Calculated properties

Within DFT (PBEsol), VWMn4 in P-3m1 (on the lattice of NbWMn4) is found to have an elastic constant C33 of 375.6 GPa, an elastic constant C44 of 81.92 GPa, a VRH Poisson's ratio of 0.328, an aggregate compressional wave velocity VP of 5.916 km s⁻¹, a speed of sound (shear waves, polycrystal) of 2.991 km s⁻¹ and a Debye temperature derived from elastic moduli of 431.9 K.

Nb3Mo3GaGe in R3 was studied in DFT (r2SCAN), where its elastic constant C33 equals 332.2 GPa, its elastic constant C44 equals 119.9 GPa, its VRH Poisson's ratio equals 0.284, its aggregate compressional wave velocity VP equals 6.213 km s⁻¹, its speed of sound (shear waves, polycrystal) equals 3.412 km s⁻¹ and its Debye temperature derived from elastic moduli equals 449.2 K.

Ir5Cu in P4/mmm was studied in DFT (r2SCAN), where its elastic constant C33 equals 429.5 GPa, its elastic constant C44 equals 199.9 GPa, its VRH Poisson's ratio equals 0.262, its aggregate compressional wave velocity VP equals 5.237 km s⁻¹, its speed of sound (shear waves, polycrystal) equals 2.972 km s⁻¹ and its Debye temperature derived from elastic moduli equals 409.1 K.

Sr4Au3Sb in I4/mmm was studied in DFT (r2SCAN), where its elastic constant C33 equals 72.19 GPa, its elastic constant C44 equals 18.53 GPa, its VRH Poisson's ratio equals 0.294, its aggregate compressional wave velocity VP equals 3.006 km s⁻¹, its speed of sound (shear waves, polycrystal) equals 1.624 km s⁻¹ and its Debye temperature derived from elastic moduli equals 175.3 K.

Within DFT (PBEsol), Nb8Mn in I4/mmm is found to have an elastic constant C33 of 280.5 GPa, an elastic constant C44 of 19.92 GPa, a VRH Poisson's ratio of 0.421, an aggregate compressional wave velocity VP of 5.139 km s⁻¹, a speed of sound (shear waves, polycrystal) of 1.896 km s⁻¹ and a Debye temperature derived from elastic moduli of 250.8 K.

Within rev-vdW-DF2, ScInSe3 in R3m (using the YInSe3 cell parameters) is found to have an elastic constant C33 of 22.42 GPa, an elastic constant C44 of 10.01 GPa and a VRH Poisson's ratio of 0.202.

Within hybrid DFT (HSE06), BaSrPb in P4/nmm (using the BaCaPb cell parameters) is found to have an elastic constant C33 of 56.57 GPa, an elastic constant C44 of 11.82 GPa, a VRH Poisson's ratio of 0.289, an aggregate compressional wave velocity VP of 2.940 km s⁻¹, a speed of sound (shear waves, polycrystal) of 1.601 km s⁻¹ and a Debye temperature derived from elastic moduli of 155.3 K.

HfZr2S6 in P-31m (using the HfTi2S6 cell parameters) was studied in r2SCAN+D3(BJ), where its elastic constant C33 equals 79.06 GPa, its elastic constant C44 equals 17.31 GPa and its VRH Poisson's ratio equals 0.260.

TiNbN in P4/nmm was studied in DFT (r2SCAN), where its elastic constant C33 equals 362.7 GPa, its elastic constant C44 equals 80.38 GPa, its VRH Poisson's ratio equals 0.322, its aggregate compressional wave velocity VP equals 7.240 km s⁻¹, its speed of sound (shear waves, polycrystal) equals 3.708 km s⁻¹ and its Debye temperature derived from elastic moduli equals 529.1 K.

Within DFT (PBEsol), YHfSb in P4/nmm is found to have an elastic constant C33 of 173.2 GPa, an elastic constant C44 of 46.09 GPa, a VRH Poisson's ratio of 0.297, an aggregate compressional wave velocity VP of 4.138 km s⁻¹, a speed of sound (shear waves, polycrystal) of 2.224 km s⁻¹ and a Debye temperature derived from elastic moduli of 255.5 K.

Within DFT (r2SCAN), La3Mg4Y in P4/mmm (on the lattice of Sr3Mg4Y) is found to have an elastic constant C33 of 31.42 GPa, an elastic constant C44 of 26.16 GPa and a VRH Poisson's ratio of 0.228.

Within hybrid DFT (HSE06), Hf5Zn2Al in I4/mmm is found to have an elastic constant C33 of 131.8 GPa, an elastic constant C44 of 80.57 GPa, a VRH Poisson's ratio of 0.291, an aggregate compressional wave velocity VP of 3.944 km s⁻¹, a speed of sound (shear waves, polycrystal) of 2.140 km s⁻¹ and a Debye temperature derived from elastic moduli of 264.5 K.